compound; space group; case; theory; remark; result; lab value
hexagonal HfRhSi; P-62m; -; MACE-MPA-0 (machine-learned potential); -; volume per atom 15.9 Å^3/atom; -
InGa3Se4; P3m1; Al substituting for In, 1 in 4; r2SCAN+D3(BJ); -; ΔE_sub -0.60 eV; -
Bi3Se4; -; isolated sheet; GGA-PBE; -; DOS near E_F (about ±0.4 eV) 0.332 states/eV per atom; -
tetragonal Ru2CoPtAl4 (110) surface; P4/mmm; 10.5 Å film; GGA-PBEsol; -; electron work function 4.89 eV; -
corundum-type indium(III) oxide (0001) surface; R-3c; 12.1 Å film; GGA-PBEsol; -; electron affinity χ 5.09 eV; In2O3 (Ia-3): electron affinity 4.5 eV
monoclinic Ni3In2Bi2; C2/m; -; r2SCAN meta-GGA; -; DOS near E_F (about ±0.2 eV) 0.474 states/eV per atom; -
tetragonal CsTlClI (110) surface; P4mm; 10.6 Å film; GGA-PBE; -; electron affinity χ 2.11 eV; -
CsICl2; R-3m; (11-20) surface, 12.0 Å film; PBE+D3(BJ); -; electron affinity χ 3.62 eV; -
monoclinic TiSi3O8; P2/m; neutral silicon vacancy defect (site 1 of 2), 48-atom cell, from the pure elements; SevenNet-l3i5 (machine-learned potential); -; defect formation enthalpy ΔH_f 13.53 eV; -
orthorhombic HfPbSi2O8; Cmm2; -; GGA-PBE; -; volume per atom 10.7 Å^3/atom; -
Hf3Zr2S9Se; Cm; -; PET-OMat-S+D3(BJ) (machine-learned potential); -; "Hill shear modulus 28.09 GPa; Hill Young's modulus E_H 68.58 GPa; Poisson's ratio (Voigt–Reuss–Hill average) 0.221"; -
cubic LaB6 (lanthanum hexaboride); Pm-3m; (110) surface plane, 5.8 Å film; AM05; doubtful: it includes the strain energy of another functional's geometry; γ_surf 3.17 J m⁻²; -